r2SCAN+rVV10 run on cubic AuBiCaSr(3 3 1) surface (F-43m, no. 216), terminated by a half layer of Au, with Sr beneath and, on the other side, terminated by a half layer of Au, with Ca beneath finished: mean E_surf = 0.69 J m-2, mean direction-averaged surface stress (tensile positive) = 0.8 N/m
r2SCAN run on triclinic MnN₄Sr₃(1 0 0) surface (P1, no. 1), Sr-terminated, with 2 N beneath and, on the other side, Sr-terminated, with N and Sr beneath finished: mean E_surf = 0.83 J m-2, mean direction-averaged surface stress (tensile positive) = 0.7 N/m